Computed values

According to LDA on r²SCAN+rVV10 geometries, Ce substituting for Zn at the 180° domain wall on (21-30) in wurtzite ZnO (IDB*, kink density 1 per 2.5 cells, wall displacement via kink migration, charge +2, wall coverage one defect per 89 Å²) (remark: not checked against measurements; one structure has almost no gap; uncorrected for its images' field, which can attract the wall) has a trapping energy of the defect at the domain wall, positive if attractive of 0.274 eV and an absolute energy difference between the two domains of 0.004 eV.
According to HSE06 on r²SCAN+rVV10 geometries, a vacancy of O at the head-to-tail 90° domain wall on (011) in polar orthorhombic (Pca21) HfO2 (a twin that exchanges b and c, by the operation (a,c,b), charge 0, defect at (0.25, 0.75, 0.25) of the non-polar parent's cell, O site 3-fold in one domain and 4-fold in the other, one defect per 74 Å² of wall) (remark: not checked against measurements; the wall slides freely from some places) has a trapping energy of the defect at the domain wall, positive if attractive of 0.244 eV.